Calculated properties

compound & space group & system & functional & remark & result \\
\hline
Si3N4 & P6_3/m & brittle cleavage on a (10-10) plane containing an interstitial hydrogen layer, β-Si3N4-type lattice, 9.06 H nm⁻² (2 H per primitive cell of the plane), neutral, split between planes spaced 1.24 Å, Si outermost on each new face, H on the surfaces after cleaving and relaxing & DFT (r2SCAN) & may depend on the slab's thickness; may be a surface state & ionisation potential of the surface with H (vacuum level minus highest occupied level) 3.84 eV \\
AlN & P63mc & cleavage through a sheet of Mn on Al sites in the (10-10) plane, wurtzite structure, 1.62 Mn per nm² or 1 per 4 primitive cells of the plane, neutral cell, cut between atomic planes 1.79 Å apart, with Al and N outermost on both sides, with Mn on the relaxed surface after cleaving & DFT (r2SCAN) & may depend on the slab's thickness; may be a surface state & ionisation potential of the surface with Mn (vacuum level minus highest occupied level) 4.83 eV \\